Computed values

praseodymium indate perovskite, magnesium substituting for praseodymium by r²SCAN with HSE06 band edges (remark: 4f levels left out) → (0/−1) charge transition level above the VBM 0.77 eV, (0/−1) charge transition level below the CBM 3.44 eV
scheelite-type CaMoO4 (I41/a), Cl on O's site by r²SCAN with HSE06 band edges (remark: further charges may be stable) → (+1/0) charge transition level above the VBM 3.23 eV, (+1/0) charge transition level below the CBM 1.65 eV
ZnGa₂GeN₄ (#121), silicon substituting for gallium by r²SCAN with HSE06 band edges → (+1/0) charge transition level above the VBM 2.96 eV, (+1/0) charge transition level below the CBM 0.03 eV
c-indium(III) oxide, bromine substituting for oxygen by hybrid DFT (HSE06) (remark: further charges may be stable) → (+1/0) charge transition level above the VBM 2.57 eV, (+1/0) charge transition level below the CBM 0.03 eV